An O atom (bonded to 2 Ga and 1 Zn; 2.86 Å from the defect) at an O vacancy holding two H (charge 0; as two H on metals; the missing O was bonded to 3 Ga; nearest metals Ga at 1.8 Å, Ga at 2.1 Å, Ga at 2.2 Å, Zn at 3.4 Å and Ga at 3.5 Å) in amorphous Ga-Zn oxide (Ga:Zn = 2:1) was studied in LAK on r2SCAN geometries (remark: such values missed their lab check; a learned potential made the glass), where its oxygen-17 quadrupolar coupling C_Q equals 5.39 MHz. An O atom (bonded to 2 In and 1 Ga; 3.20 Å from the defect) at an O vacancy (charge +2; the missing O was bonded to 3 In and 1 Ga; nearest metals In at 2.3 Å, Ga at 2.4 Å, In at 2.6 Å, In at 2.8 Å and In at 3.8 Å) in amorphous InGaO_x (In/Ga = 1/1) was studied in HSE06 on r2SCAN geometries (remark: such values missed their lab check; a learned potential made the glass), where its oxygen-17 quadrupolar coupling C_Q equals 4.90 MHz.